First-principles data

r2SCAN+rVV10 run on BaAgBi (space group P63/mmc) finished: bulk modulus = 41 GPa
r2SCAN+U run on CoU₂O₆ (space group P321) finished: electron effective mass = 22.00 electron masses
r2SCAN meta-GGA run on Cu₆TiGeSe₈ (space group F4̄3m) finished: colour CIELAB (L*) = 65, colour CIELAB (a*) = -6, colour CIELAB (b*) = -6, colour CIELAB (C*) = 8
r2SCAN meta-GGA run on Sc₆Zn₂₃Si (space group Fm3̄m) finished: volume = 15.5 Å³ per atom
r2SCAN meta-GGA run on Ta2V2C3 (space group C2/m) finished: mean interband ε2 from 800 to 2500 nm = 30
r2SCAN meta-GGA run on Sc5Pd4Ga (space group P4/mmm) finished: mean Bader basin volume (Sc) = 11.1 Å³, mean Bader basin volume (Pd) = 25.1 Å³, mean Bader basin volume (Ga) = 24.7 Å³
r2SCAN meta-GGA run on Zr₃GaN (space group Cmcm) finished: absorption of a small sphere in water (400 to 700 nm) = 16 μm²/μm³, absorption of a small sphere in water (700 to 1350 nm) = 6.0 μm²/μm³
r2SCAN meta-GGA run on Ce2Cu2O2TeSe (space group P4mm) finished: energy above hull = 33 meV/atom, cohesive energy = 5.37 eV/atom, density = 7.11 g/cm³, formation energy with spin-orbit coupling = -2.086 eV/atom
r2SCAN+rVV10 run on SrAgSbSe₃ (space group P2₁/m) finished: electrons per atom (filled shells, Ag 4d) = 9.8, band centre from the valence band top (filled shells, Ag 4d) = -3.82 eV, electrons per atom (filled shells, Sb 5s) = 2.0, band centre from the valence band top (filled shells, Sb 5s) = -8.29 eV, electrons per atom (filled shells, Sb 5p) = 2.4, electrons per atom (filled shells, Se 4p) = 4.9
r2SCAN meta-GGA run on Cu6Au2Zn (space group C2/m) finished: calculated band gap = 0.00 eV
r2SCAN meta-GGA run on Co₂Ni₂Ir (space group C2/m) (remark: metallic, and in good metals electrons carry most of the heat) finished: bulk over shear modulus = 2.45, longitudinal sound speed = 5.48 km/s, transverse sound speed = 2.82 km/s, mean sound speed = 3.15 km/s, Debye temperature = 416 K, minimum lattice thermal conductivity = 1.2 W/(m K)
r2SCAN+rVV10 run on Hg2Tl6Se2S (space group C2/m) finished: band centre from the valence band top (filled shells, Se 4p) = -2.24 eV, electrons per atom (filled shells, S 3p) = 4.6, band centre from the valence band top (filled shells, S 3p) = -2.62 eV
r2SCAN meta-GGA run on Sr2Zn5Ga3 (space group P-4m2) finished: elastic constant (C11) = 101 GPa, elastic constant (C12) = 22.4 GPa, elastic constant (C13) = 48.2 GPa, elastic constant (C33) = 83.6 GPa, elastic constant (C44) = 34.6 GPa, elastic constant (C66) = 26.5 GPa
r2SCAN meta-GGA run on TiRh₂Cu (space group Pmmn) finished: states at the Fermi level = 0.78 per eV per atom
r2SCAN meta-GGA run on Rh₅SnAs (space group P4/mmm) finished: states at Fermi level with spin-orbit coupling = 0.86 per eV per atom
r2SCAN meta-GGA run on Eu₃IrO₇ (space group Cmcm) finished: electrons per atom (filled shells, O 2p) = 4.8, band centre from the Fermi level (filled shells, O 2p) = -3.35 eV